Calculated properties

DFT-r2SCAN gives RbLiSeF6 (P312) a number of electrons in occupied 4p states per Rb atom of 6.0, a rubidium 4p band centre (filled states only, valence band top at zero) of -8.15 eV, a number of electrons in occupied 4p states per Se atom of 1.7, a selenium 4p band centre (filled states only, valence band top at zero) of -6.20 eV, a number of electrons in occupied 2p states per F atom of 5.5 and a fluorine 2p band centre (filled states only, valence band top at zero) of -3.26 eV.
DFT-r2SCAN predicts that Ca3TaNb3N8 (R-3m) has an ε1 at 633 nm of 8.3 and an optical dielectric constant (imaginary part, 633 nm) of 1.2.
r²SCAN+rVV10 gives Rb2PtI5 (Cmmm) an atomic volume of 42.0 Å³/atom.
DFT-r2SCAN gives BaYb(CN2)Cl2 (Cm) an Eg (r2SCAN, no SOC) of 0.76 eV.
r²SCAN+rVV10 predicts that Magnus' green salt (diamminedichloridoplatinum(II)) has a calculated E_gap of 0.55 eV.
r²SCAN+rVV10 predicts that La6AsSe3S2 (C2/m) has an imaginary part of the dielectric constant due to interband transitions at 0.5 eV of 55, an imaginary part of the dielectric constant due to interband transitions at 0.75 eV of 15, an imaginary part of the dielectric constant due to interband transitions at 1 eV of 5.5, an imaginary part of the dielectric constant due to interband transitions at 1.25 eV of 2.8, an imaginary part of the dielectric constant due to interband transitions at 1.5 eV of 1.9 and an imaginary part of the dielectric constant due to interband transitions at 2 eV of 1.7.
DFT-r2SCAN gives RhTi2Se4 (C2/m) an elastic stiffness C46 of 9.2 GPa.
DFT-r2SCAN gives YRhPdGe2 (P4/nmm) a NN Pd–Ge separation of 2.44 angstrom, a NN Rh–Ge separation of 2.45 angstrom and a NN Y–Pd separation of 3.15 angstrom.
r²SCAN+U predicts that Ca2VO4 (I-42d) has a Pugh ratio (K/G) of 2.46, a longitudinal sound velocity of 6.26 km/s, a transverse wave speed cT of 3.22 km/s, a mean sound speed of 3.60 km/s, a TD of 436 K and a κ_min of 1.2 W/m·K.
DFT-r2SCAN gives ScZr2Co3 (P-3m1) a NN Zr–Co separation of 2.72 angstrom and a NN Sc–Co separation of 2.73 angstrom.
DFT-r2SCAN predicts that Ti4SiC2Sb (P-6m2) has a shear modulus of 96.7 GPa, a Young's modulus (Y) of 241 GPa, a Poisson's ratio ν of 0.25, a D_calc of 5.46 g/cm³, a bulk modulus under hydrostatic loading of 158 GPa and an AU of 0.15.
r²SCAN with spin–orbit coupling gives Co2NiIr2 (P-1) a magnetic anisotropy constant K of 6.30 MJ/m³, a magnetocrystalline anisotropy energy of 0.81 meV per magnetic atom, a μ₀H_K of 15 T, a dimensionless magnetic hardness (κ) of 2.72, a theoretical (BH)_max of 213 kJ/m³ and a net spin magnetization of 1.03 T.